Computed values

the gas-phase reaction Ti(CF3)(OMe)3 → Ti(OMe)3 + CF3 was studied in a collision-limit estimate on ωB97M-V//PBE0-D3(BJ) (remark: not checked against measurements), where its log10 of an upper bound on the high-pressure rate constant in s⁻¹ (200 °C) equals -6.7, its log10 of an upper bound on the high-pressure rate constant in s⁻¹ (300 °C) equals -1.8 and its log10 of an upper bound on the high-pressure rate constant in s⁻¹ (400 °C) equals 1.6.
Si3Ge:Sb (P-4m2, 12.5% of Ge sites, [Sb] = 1.5×10²¹ cm⁻³) (neutral dopants arranged periodically in an ordered alloy, fixed undoped r2SCAN cell, without spin-orbit interaction) was studied in TASK on r2SCAN geometries (remark: not checked against measurements), where its dopant scattering potential for electrons (rms matrix element times cell volume, between states 1.14 Å⁻¹ apart and 0.20 eV from the band edge) equals 67 eV Å³.
Within HSE06-D3(BJ)//r2SCAN+rVV10 with a ωB97M-V cluster correction, the reaction PH3(g) + H* → PH2* + H2(g) (exchange with a surface group; the two bonds swap partners) at a surface Ge atom on Ge(111)-H surface (lateral cell area of 1.25 nm²) (remark: not checked against measurements) is found to have an activation barrier (from the adsorbed state) of 2.40 eV, a transition-state energy (relative to the separated reactants) of 2.21 eV, a reverse barrier (from the adsorbed products) of 2.59 eV and an overall barrier (largest rise from any state to a later one, desorption included) of 2.40 eV.
an isolated pair of neutral Zr and Ba atoms (lowest electronic state found, relative to the separate atoms) was studied in scalar-relativistic LDA (remark: not checked against measurements), where its interaction energy (0.8 Å apart) equals 629.0 eV, its interaction energy (0.9 Å apart) equals 403.7 eV, its interaction energy (1 Å apart) equals 267.9 eV, its interaction energy (1.1 Å apart) equals 180.2 eV, its interaction energy (1.2 Å apart) equals 121.5 eV and its interaction energy (1.3 Å apart) equals 82.72 eV.
An isolated 0.31 nm thick (010) slab of orthorhombic rhodium silicide (#62) (2-atomic-layer-thick film) was studied in r²SCAN (remark: this method missed its lab check on elements' work functions), where its work function equals 4.93 eV.
Si DB with Si_2O backbonding near the HfO2/Si(001) interface (0.6 Å into the Si from interface 2, the lower (001) face of Si against HfO2, Fermi level at the VBM of Si, against H2 molecules) was studied in HSE (remark: one site in one model; not checked against measurements), where its formation energy from the H-passivated site (charge +1) equals 0.99 eV, its formation energy from the H-passivated site (charge 0) equals 1.31 eV and its formation energy from the H-passivated site (charge -1) equals 2.31 eV.
Within PBE0-D3(BJ)//ωB97X-D3(BJ), the gas-phase dissociative ionization e⁻ + Si(iPr)Cl2 → Si(iPr)Cl + Cl⁺ + 2 e⁻ (remark: not checked against measurements) is found to have a thermochemical threshold energy at 0 K of 16.57 eV.
Within harmonic transition-state theory on RPBE//rev-vdW-DF2, decomposition of adsorbed Al(CH3)F2 to adsorbed AlF2 and adsorbed CH3 on Al/Co-terminated CoAl(110) (remark: no saddle, as the path falls straight to the products) is found to have a log10 of the forward rate constant in s⁻¹ (200 °C) of 8.2, a log10 of the forward rate constant in s⁻¹ (300 °C) of 8.8, a log10 of the forward rate constant in s⁻¹ (400 °C) of 9.3, a log10 of the backward rate constant in s⁻¹ (300 °C, per site at unit coverages) of 7.7 and a log10 of the reaction probability per collision from the gas (300 °C) of -0.9.
rutile-structured TiO2 with 1 magnesium substituted for titanium and 1 missing oxygen atom per 8 formula units (film orientation: (001), biaxial strain: 0%, space group: Cm, configuration: lowest in energy found, axes: ideal rutile cell with a ≤ b) was studied in LDA (remark: not checked against measurements; undoped rutile TiO2 comes out much too soft; includes local shifts around the defects), where its mean polar displacement of Ti along a equals 0.004 Å, its mean polar displacement of Ti along b equals 0.004 Å and its mean polar displacement of Ti along c equals 0.094 Å.
MoO2 on Si-terminated tetragonal MoSi2(112) with 12.1 preadsorbed O atoms per nm² (lateral cell area: 1.24 nm²) was studied in optB88-vdW//rev-vdW-DF2 (remark: the same calculation in rev-vdW-DF2 missed its lab check on clean surfaces; the surface itself rearranges; the layer rearranges into a higher form than its reference, and a lower one may exist; the layer has a lower arrangement that the search missed; may include a further rebuilding of the surface), where its adsorption energy (negative if bound) equals -4.32 eV and its change in adsorption energy from the clean surface (positive if weaker) equals 1.66 eV.
Within GGA-PBEsol, the Pd cluster of 3 atoms on the hydroxylated α-Al2O3(0001) surface, with 15.3 bridging OH per nm² (unreacted with the surface) (remark: the same calculation in r2SCAN+rVV10 missed its lab check; the flat form isn't level) is found to have an energy of the heaped or upright form less the flat-lying form of -0.34 eV.
Within ωB97X-D3(BJ), gaseous SiF(SH)⁺ (doublet, cation of: fluoro(sulfanyl)silicon) is found to have a zero-point energy of 0.347 eV.